Computed values

| crystal | symmetry | theory | result |
|---|---|---|---|
| K₃Lu(PO₄)₂ (potassium lutetium double phosphate) | No. 11 | DFT-r2SCAN | effective electron mass at 24° to the a direction 0.50 mₑ; electron effective mass along b 0.52 mₑ; electron effective mass along a direction 14° from [101] 0.53 mₑ |
| Al₂V₂O₇ | No. 15 | r2SCAN+U | electron effective mass along b 5.2 mₑ; electron effective mass me* at 9° from the (001) normal 10 mₑ; effective electron mass at 9° to the a direction 34 mₑ |
| Mg2GeBr6 | P-31m | r2SCAN+rVV10 | effective mass of electrons in the (001) plane 0.57 mₑ; electron m* (∥ c) 6.7 mₑ |
| Rb₂Zn₂Te₂S | No. 12 | r2SCAN+rVV10 | electron effective mass along b 0.17 mₑ; effective electron mass at 8° to the a direction 0.50 mₑ; electron effective mass me* at 8° from the (001) normal 2.4 mₑ |